DFT results

Calculations on the gas-phase reaction La(Me-amd)3 + H2O → La(OH)(Me-amd)2 + HMe-amd (Me-amd: N,N'-dimethylacetamidinato) with transition-state theory on ωB97M-V//PBE0-D3(BJ) (remark: not checked against measurements; the saddle lies below the separated products; the reactants first form a complex; the barrier from the reactants' complex may be much higher) yield a log10 of the rate per molecule in s⁻¹ under 100 Pa of the co-reactant (300 °C) of 6.0 and a log10 of the rate per molecule in s⁻¹ under 100 Pa of the co-reactant (400 °C) of 5.2. Calculations on the gas-phase reaction PBr3 + H2O → PBr2(OH) + HBr with transition-state theory on ωB97M-V//PBE0-D3(BJ) (remark: not checked against measurements; the barrier from the reactants' complex may be much higher) yield a log10 of the rate per molecule in s⁻¹ under 100 Pa of the co-reactant (200 °C) of -16.8, a log10 of the rate per molecule in s⁻¹ under 100 Pa of the co-reactant (300 °C) of -13.4 and a log10 of the rate per molecule in s⁻¹ under 100 Pa of the co-reactant (400 °C) of -11.0. Calculations on the gas-phase reaction SiH3Cl + NH3 → SiH2Cl(NH2) + H2 with transition-state theory on ωB97M-V//PBE0-D3(BJ) (remark: not checked against measurements; the barrier from the reactants' complex may be much higher) yield a log10 of the rate per molecule in s⁻¹ under 100 Pa of the co-reactant (200 °C) of -12.4, a log10 of the rate per molecule in s⁻¹ under 100 Pa of the co-reactant (300 °C) of -9.7 and a log10 of the rate per molecule in s⁻¹ under 100 Pa of the co-reactant (400 °C) of -7.8. With transition-state theory on PBE0-D3(BJ), we obtain for the gas-phase reaction SiH3(NEt2) + HF → SiH2F(NEt2) + H2 (remark: not checked against measurements; the barrier from the reactants' complex may be much higher) a log10 of the rate per molecule in s⁻¹ under 100 Pa of the co-reactant (200 °C) of -8.0, a log10 of the rate per molecule in s⁻¹ under 100 Pa of the co-reactant (300 °C) of -6.2 and a log10 of the rate per molecule in s⁻¹ under 100 Pa of the co-reactant (400 °C) of -4.9. Calculations on the gas-phase reaction Zn(OMe)2 + HF → ZnF(OMe) + MeOH with transition-state theory on ωB97M-V//PBE0-D3(BJ) (remark: not checked against measurements; the saddle lies below the separated products; the reactants first form a complex; the barrier from the reactants' complex may be much higher) yield a log10 of the rate per molecule in s⁻¹ under 100 Pa of the co-reactant (400 °C) of 6.6. Calculations on the gas-phase reaction RuCp(dmpd) + H2 → Ru(dmpd)H + CpH (dmpd: 2,4-dimethylpentadienyl) with transition-state theory on CCSD(T)//PBE0-D3(BJ) (remark: not checked against measurements; the saddle lies below the separated products; oxidative addition wasn't searched) yield a log10 of the rate per molecule in s⁻¹ under 100 Pa of the co-reactant (200 °C) of -23.5, a log10 of the rate per molecule in s⁻¹ under 100 Pa of the co-reactant (300 °C) of -17.7 and a log10 of the rate per molecule in s⁻¹ under 100 Pa of the co-reactant (400 °C) of -13.6. Calculations on the gas-phase reaction Ir(acac)(CO)2 + H2 → IrH(CO)2 + Hacac (acac: acetylacetonato) with transition-state theory on ωB97M(2)//PBE0-D3(BJ) (remark: not checked against measurements; the saddle lies below the separated products; oxidative addition wasn't searched) yield a log10 of the rate per molecule in s⁻¹ under 100 Pa of the co-reactant (200 °C) of -10.7, a log10 of the rate per molecule in s⁻¹ under 100 Pa of the co-reactant (300 °C) of -7.6 and a log10 of the rate per molecule in s⁻¹ under 100 Pa of the co-reactant (400 °C) of -5.8. With transition-state theory on ωB97M-V//PBE0-D3(BJ), we obtain for the gas-phase reaction Rh(allyl)(chd) + NH3 → Rh(NH2)(chd) + propene (chd: 1,3-cyclohexadiene) (remark: not checked against measurements; the barrier from the reactants' complex may be much higher) a log10 of the rate per molecule in s⁻¹ under 100 Pa of the co-reactant (200 °C) of -7.3, a log10 of the rate per molecule in s⁻¹ under 100 Pa of the co-reactant (300 °C) of -5.6 and a log10 of the rate per molecule in s⁻¹ under 100 Pa of the co-reactant (400 °C) of -4.3. With transition-state theory on ωB97M(2)//PBE0-D3(BJ), we obtain for the gas-phase reaction W(NEt2)6 + NH3 → W(NH2)(NEt2)5 + HNEt2 (remark: not checked against measurements; the barrier from the reactants' complex may be much higher) a log10 of the rate per molecule in s⁻¹ under 100 Pa of the co-reactant (200 °C) of -30.4, a log10 of the rate per molecule in s⁻¹ under 100 Pa of the co-reactant (300 °C) of -24.8 and a log10 of the rate per molecule in s⁻¹ under 100 Pa of the co-reactant (400 °C) of -20.8. Calculations on the gas-phase reaction AlEt2Cl + NH3 → AlEtCl(NH2) + C2H6 with transition-state theory on CCSD(T)//PBE0-D3(BJ) (remark: not checked against measurements; the barrier from the reactants' complex may be much higher) yield a log10 of the rate per molecule in s⁻¹ under 100 Pa of the co-reactant (200 °C) of 0.3, a log10 of the rate per molecule in s⁻¹ under 100 Pa of the co-reactant (300 °C) of 0.7 and a log10 of the rate per molecule in s⁻¹ under 100 Pa of the co-reactant (400 °C) of 0.9. Calculations on the gas-phase reaction SnEt4 + H2S → SnEt3(SH) + C2H6 with transition-state theory on PBE0-D3(BJ) (remark: not checked against measurements; the barrier from the reactants' complex may be much higher) yield a log10 of the rate per molecule in s⁻¹ under 100 Pa of the co-reactant (200 °C) of -10.9, a log10 of the rate per molecule in s⁻¹ under 100 Pa of the co-reactant (300 °C) of -8.5 and a log10 of the rate per molecule in s⁻¹ under 100 Pa of the co-reactant (400 °C) of -6.8. Calculations on the gas-phase reaction Ru(thd)2(CO)2 + NH3 → Ru(NH2)(thd)(CO)2 + Hthd (thd: 2,2,6,6-tetramethyl-3,5-heptanedionato) with transition-state theory on ωB97M(2)//PBE0-D3(BJ) (remark: not checked against measurements; the saddle lies below the separated products; the barrier from the reactants' complex may be much higher) yield a log10 of the rate per molecule in s⁻¹ under 100 Pa of the co-reactant (200 °C) of -13.5, a log10 of the rate per molecule in s⁻¹ under 100 Pa of the co-reactant (300 °C) of -10.7 and a log10 of the rate per molecule in s⁻¹ under 100 Pa of the co-reactant (400 °C) of -8.8. Calculations on the gas-phase reaction Ir(thd)(chd) + H2 → IrH(chd) + Hthd (chd: 1,3-cyclohexadiene, thd: 2,2,6,6-tetramethyl-3,5-heptanedionato) with transition-state theory on ωB97M(2)//PBE0-D3(BJ) (remark: not checked against measurements; the saddle lies below the separated products; oxidative addition wasn't searched) yield a log10 of the rate per molecule in s⁻¹ under 100 Pa of the co-reactant (200 °C) of -8.2, a log10 of the rate per molecule in s⁻¹ under 100 Pa of the co-reactant (300 °C) of -5.8 and a log10 of the rate per molecule in s⁻¹ under 100 Pa of the co-reactant (400 °C) of -4.3. With transition-state theory on r2SCAN-D4//PBE0-D3(BJ), we obtain for the gas-phase reaction Ta(NtBu)(NMe2)3 + H2 → Ta(NtBu)H(NMe2)2 + HNMe2 (remark: not checked against measurements) a log10 of the rate per molecule in s⁻¹ under 100 Pa of the co-reactant (200 °C) of -6.6, a log10 of the rate per molecule in s⁻¹ under 100 Pa of the co-reactant (300 °C) of -4.7 and a log10 of the rate per molecule in s⁻¹ under 100 Pa of the co-reactant (400 °C) of -3.4. With transition-state theory on ωB97M-V//PBE0-D3(BJ), we obtain for the gas-phase reaction Ti(NEt2)4 + NH3 → Ti(NH2)(NEt2)3 + HNEt2 (remark: not checked against measurements; the barrier from the reactants' complex may be much higher) a log10 of the rate per molecule in s⁻¹ under 100 Pa of the co-reactant (200 °C) of -6.2, a log10 of the rate per molecule in s⁻¹ under 100 Pa of the co-reactant (300 °C) of -4.8 and a log10 of the rate per molecule in s⁻¹ under 100 Pa of the co-reactant (400 °C) of -3.8. With transition-state theory on CCSD(T)//PBE0-D3(BJ), we obtain for the gas-phase reaction GeF4 + H2O → GeF3(OH) + HF (remark: not checked against measurements; the barrier from the reactants' complex may be much higher) a log10 of the rate per molecule in s⁻¹ under 100 Pa of the co-reactant (200 °C) of -3.4, a log10 of the rate per molecule in s⁻¹ under 100 Pa of the co-reactant (300 °C) of -2.3 and a log10 of the rate per molecule in s⁻¹ under 100 Pa of the co-reactant (400 °C) of -1.5.